First-principles data

formula, space group, method, result
ordered Ba₀.₅Ca₀.₅Ag, "P4/mmm, #123", r2SCAN, minimum Ag–Ag interatomic distance 3.05 Å; distance between the nearest calcium and silver atoms 3.16 Å; distance between the nearest barium and silver atoms 3.59 Å
Ca₂Cu₄AuGe₃, "P4̄m2, #115", r2SCAN, distance between the nearest copper and germanium atoms 2.35 Å; distance between the nearest copper and gold atoms 2.53 Å; distance between the nearest calcium and copper atoms 3.17 Å